Computed values

hydroxylated hexagonal La2O3(0001), with 10.0 OH per nm², O atom (in C2H6AlO; bonded to H and Al, and to La of the surface; accepting 2 H bonds from O) of the adsorbed product of the step O-AlEt2* + H2O → O-AlEt(OH)* + C2H6 (earlier: AlEt3 monomer binds at O-H and loses Et as C2H6), coverage 0.83 per nm² by PBEsol ΔSCF on r2SCAN+rVV10 geometries (remark: its lab check passed, but had no case like this; one of several forms of this termination; the surface is metastable, as it has a lower form; the product may have lower forms; a little less sure, as it converged slowly) => BE(O 1s) relative to E_vac of the surface prior to adsorption (single-line experimental calibration) 535.92 eV
hydroxylated α-Al2O3(0001) (15.3 bridging OH/nm²), surface O atom (bonded to H and 2 Al, and to Si of the adsorbate; level with the adsorbate-free surface's top heavy atom) beside the adsorbed product of the step O-H* + O-SiCl3* → (O)2SiCl2* + HCl (earlier: SiCl4 binds at O-H and loses Cl as HCl), coverage 0.73 per nm² by r2SCAN ΔSCF on r2SCAN+rVV10 geometries (remark: its lab check passed, but had no case like this; the product may have lower forms) => BE(O 1s) relative to E_vac of the surface prior to adsorption (single-line experimental calibration) 536.62 eV, ΔBE(O 1s) vs. the substrate peak 2.38 eV, O 1s core-level shift excluding final-state screening, relative to the same line of the substrate 1.95 eV, final-state contribution to the O 1s core-level shift relative to the substrate peak 0.43 eV
bare w-ZnO(10-10), surface O atom (bonded to 3 Zn, and to Si of the adsorbate; 0.2 Å above the adsorbate-free surface's top heavy atom) beside reacted SiMe3Cl (split into C3H9Si (on O) and Cl (on Zn)), coverage 0.75 per nm² by HSE06 ΔSCF on r2SCAN+rVV10 geometries (remark: its lab check passed, but had no case like this; other products may be lower) => BE(O 1s) relative to E_vac of the surface prior to adsorption (single-line experimental calibration) 536.56 eV, ΔBE(O 1s) vs. the substrate peak 1.19 eV
Mo(110)/a-Al2O3/Mo(110) stack with 6.2 extra O atoms per nm², added O atom (bonded to 1 Al at 1.86 Å and 3 Mo at 2.08 to 2.19 Å; 1.1 Å outside the electrode's outer plane) at interstitial O (1.1 Å outside the electrode's outer plane) in a stack by r2SCAN ΔSCF (remark: atoms' shifts narrowly missed their lab check; one small model of the interface; the stack has a lower, rebuilt form; the oxide's binding energies are probably too high) => O 1s BE (vs. EF, calibrated to one measured line) 530.68 eV
clean Rh(111), O atom (in CO; bonded to C; O-C 1.18 Å) of reacted Cr(CO)6 (split into C4CrO4 (on Rh) and 2 × CO (on Rh)), coverage 1.01 per nm² by PBEsol ΔSCF on r2SCAN+rVV10 geometries (remark: its lab check passed, but had no case like this; other products may be lower) => O 1s binding energy (referenced to the Fermi level, calibrated to one measured line) 530.46 eV
clean Pt(111), O atom (in C12H9Co2O6; bonded to C; O-C 1.14 Å; one of 2 alike) of reacted dicobalt hexacarbonyl tert-butylacetylene (split into C12H9Co2O6 (on Pt) and H (on Pt)), coverage 0.94 per nm² by RPBE ΔSCF on r2SCAN+rVV10 geometries (remark: its lab check passed, but had no case like this; other products may be lower; a charge-transfer final state, so the main line may lie higher) => O 1s binding energy (referenced to the Fermi level, calibrated to one measured line) 532.43 eV
bare anatase TiO2(101), surface O atom (bonded to 2 Ti, and to O of the adsorbate; 0.1 Å above the adsorbate-free surface's top heavy atom) beside adsorbed atomic O, coverage 0.86 per nm² by HSE06 ΔSCF on r2SCAN+rVV10 geometries => BE(O 1s) relative to E_vac of the surface prior to adsorption (single-line experimental calibration) 538.15 eV, ΔBE(O 1s) vs. the substrate peak 2.50 eV
α-cristobalite-type SiO2(101) with a surface OCH3 concentration of 4.9 × 10¹⁸ m⁻², surface O atom (bonded to Si, and to Si of the adsorbate; 0.8 Å below the adsorbate-free surface's top heavy atom) beside reacted SiCl4 (split into Cl3Si (on O) and CH3Cl (with CH3 from the slab, with no bond to the surface)), coverage 0.61 per nm² by HSE06 ΔSCF on r2SCAN+rVV10 geometries (remark: its lab check passed, but had no case like this; other products may be lower) => BE(O 1s) relative to E_vac of the surface prior to adsorption (single-line experimental calibration) 537.39 eV, ΔBE(O 1s) vs. the substrate peak 0.59 eV
clean (001)-oriented monoclinic HfO2 surface, surface O atom (bonded to 2 Hf, and to Al of the adsorbate; 0.1 Å above the adsorbate-free surface's top heavy atom) beside reacted AlCl3 (split into AlCl2 (on Hf and O) and Cl (on Hf)), coverage 0.95 per nm² by HSE06 ΔSCF on r2SCAN+rVV10 geometries (remark: its lab check passed, but had no case like this; the surface is metastable, as it has a lower form; other products may be lower) => BE(O 1s) relative to E_vac of the surface prior to adsorption (single-line experimental calibration) 536.19 eV, ΔBE(O 1s) vs. the substrate peak 0.14 eV
am-Ta2O5 with a surface OH concentration of 4.7 per nm², O atom (in C7H12NOZr; bonded to H and Zr; accepting an H bond from O) of the adsorbed product of the step O-Zr(C5H5)(NMe2)2* + H2O → O-Zr(C5H5)(NMe2)(OH)* + HNMe2 (earlier: ZrCp(NMe2)3 binds at O-H and loses NMe2 as HNMe2), coverage 0.79 per nm² by r2SCAN ΔSCF on r2SCAN+rVV10 geometries (remark: its lab check passed, but had no case like this; one small patch, and a learned potential made the glass; the surface is metastable, as it has a lower form; the product may have lower forms) => BE(O 1s) relative to E_vac of the surface prior to adsorption (single-line experimental calibration) 536.50 eV, ΔBE(O 1s) vs. the substrate peak 1.27 eV, O 1s core-level shift excluding final-state screening, relative to the same line of the substrate -0.07 eV, final-state contribution to the O 1s core-level shift relative to the substrate peak 1.34 eV
hydroxylated monoclinic ZrO2(-111), with 4.5 bridging OH per nm², surface O atom (bonded to Zr, and to Zr of the adsorbate; accepting an H bond from O; 0.4 Å above the adsorbate-free surface's top heavy atom) beside the adsorbed product of the step O-Zr(C5H5)(NMe2)2* → O-ZrH(C5H5)(NMe2)* + MeN=CH2 (earlier: ZrCp(NMe2)3 binds at O-H and loses NMe2 as HNMe2), coverage 0.75 per nm² by HSE06 ΔSCF on r2SCAN+rVV10 geometries (remark: its lab check passed, but had no case like this; the product may have lower forms) => BE(O 1s) relative to E_vac of the surface prior to adsorption (single-line experimental calibration) 534.22 eV, ΔBE(O 1s) vs. the substrate peak -0.42 eV
amorphous HfO2 layer contacted on both sides by Pt(111), added O atom (bonded to 4 Pt at 2.00 to 2.07 Å; 2.9 Å into the electrode from the electrode's outer plane) at interstitial O (2.9 Å into the electrode from the electrode's outer plane) in a stack by LAK ΔSCF on r2SCAN geometries (remark: atoms' shifts narrowly missed their lab check; one small model of the interface; the stack has a lower, rebuilt form; includes a wider rearrangement of the stack) => O 1s BE (vs. EF, calibrated to one measured line) 530.70 eV
clean Cu(100), O atom (bonded to C, and to Cu of the surface) of intact adsorbed HCOOH, coverage 0.99 per nm² by r2SCAN ΔSCF on r2SCAN+rVV10 geometries => O 1s binding energy (referenced to the Fermi level, calibrated to one measured line) 532.41 eV
4H-SiC slab with a bare (11-20) face, O atom (bonded to H and C) of intact adsorbed acetic acid, coverage 0.93 per nm² by HSE06 ΔSCF on r2SCAN+rVV10 geometries (remark: at best metastable, as a reacted form is lower) => BE(O 1s) relative to E_vac of the surface prior to adsorption (single-line experimental calibration) 537.88 eV
hydroxylated bixbyite In2O3(111) surface with 3.4 bridging OH groups per nm², surface O atom (bonded to 3 In, and to In of the adsorbate; 0.4 Å below the adsorbate-free surface's top heavy atom) beside the adsorbed product of the step O-InMe2* + H2O2 → O-InMe(OMe)* + H2O (earlier: InMe3 binds at O-H and loses Me as CH4), coverage 0.56 per nm² by PBEsol ΔSCF on r2SCAN+rVV10 geometries (remark: its lab check passed, but had no case like this; the product may have lower forms) => BE(O 1s) relative to E_vac of the surface prior to adsorption (single-line experimental calibration) 534.41 eV, ΔBE(O 1s) vs. the substrate peak 0.35 eV
pristine TiN(100), O atom (in C4H10O3P; bonded to H and P) of reacted BuPO3H2 (split into C4H10O3P (on Ti) and H (on Ti)), coverage 0.56 per nm² by r2SCAN ΔSCF on r2SCAN+rVV10 geometries (remark: its lab check passed, but had no case like this; other products may be lower; the hole is probably overscreened in this small cell) => O 1s binding energy (referenced to the Fermi level, calibrated to one measured line) 532.52 eV
Si0.5Ge0.5(100) surface with OH bound to the Si atom and H to the Ge atom of each dimer, on alternating sides of the row, O atom (bonded to 2 Si of the surface) of adsorbed atomic O, coverage 0.82 per nm² by HSE06 ΔSCF on r2SCAN+rVV10 geometries (remark: one random arrangement of the alloy; a bond of the surface opens) => BE(O 1s) relative to E_vac of the surface prior to adsorption (single-line experimental calibration) 535.55 eV
(OH + H)/Ge(100)-(2×1) (one pair per dimer, all OH on one side of the row), surface O atom (bonded to H and Ge, and to Zr of the adsorbate; 0.1 Å above the adsorbate-free surface's top heavy atom) beside reacted ZrCl4 (split into Cl3HOZr (with OH from the slab, on O) and Cl (on Ge)), coverage 0.78 per nm² by HSE06 ΔSCF on r2SCAN+rVV10 geometries (remark: its lab check passed, but had no case like this; other products may be lower) => BE(O 1s) relative to E_vac of the surface prior to adsorption (single-line experimental calibration) 537.01 eV
hydroxylated MgO(111) surface with 13.1 bridging OH groups per nm², surface O atom (bonded to H, and to C of the adsorbate; donating an H bond to F; 2.4 Å above the adsorbate-free surface's top heavy atom) beside reacted CF2 (split into CHFO (with OH from the slab, with no bond to the surface) and F (on Mg)), coverage 1.09 per nm² by HSE06 ΔSCF on r2SCAN+rVV10 geometries (remark: its lab check passed, but had no case like this; other products may be lower; less sure, as electrons probably drifted into a level that the hole pulls down) => BE(O 1s) relative to E_vac of the surface prior to adsorption (single-line experimental calibration) 537.78 eV, ΔBE(O 1s) vs. the substrate peak 5.69 eV
clean Ir(111), O atom (bonded to N) of intact adsorbed Co(CO)3(NO), coverage 0.98 per nm² by PBEsol ΔSCF on r2SCAN+rVV10 geometries (remark: its lab check passed, but had no case like this; at best metastable, as a reacted form is lower; a charge-transfer final state, so the main line may lie higher) => O 1s binding energy (referenced to the Fermi level, calibrated to one measured line) 532.88 eV
metal-insulator-metal stack (monoclinic HfO2(010), Mo(110) electrodes, O excess of 5.6 atoms/nm²), O atom (bonded to 1 Hf at 1.97 Å and 2 Mo at 2.03 to 2.09 Å; 3.4 Å from the defect's centre; 1.3 Å outside the electrode's outer plane) at Y on Hf's site (3.0 Å into the monoclinic HfO2(010) from the electrode's outer plane) in a stack by r2SCAN ΔSCF (remark: atoms' shifts narrowly missed their lab check; one small model of the interface; atoms move off their sites; the oxide's binding energies are probably too high) => O 1s BE (vs. EF, calibrated to one measured line) 530.86 eV
(0001) face of AlN with three quarters of its outermost aluminum atoms bound to OH and the remainder to H2O, surface O atom (bonded to H and Al; accepting an H bond from N, donating an H bond to O; level with the adsorbate-free surface's top heavy atom) beside reacted NH3 (turned into NH4 (with H from the slab, with no bond to the surface)), coverage 1.00 per nm² by r2SCAN ΔSCF on r2SCAN+rVV10 geometries (remark: its lab check passed, but had no case like this; the slab has an unscreened polarization field; the surface is metastable, as it has a lower form; the slab's own field lowers the top's lines by roughly 0.55 eV against the substrate's; other products may be lower) => BE(O 1s) relative to E_vac of the surface prior to adsorption (single-line experimental calibration) 536.04 eV